* In2Al2P3As (space group P3m1), (11-20) surface, 6.1 Å film: hybrid DFT (HSE06) average nearest-neighbour interatomic distance 2.418 Å, film thickness (nucleus to nucleus) 4.608 Å, closest atom–atom distance 2.308 Å
* CaMgYZn intermetallic, (110)-oriented film, t ≈ 10 Å, outermost Ca atoms replaced with Sc: DFT-PBEsol average nearest-neighbour interatomic distance 2.976 Å, distance between the outermost atomic planes 7.482 Å, nearest-neighbour separation between a substitutional atom and the host film 2.782 Å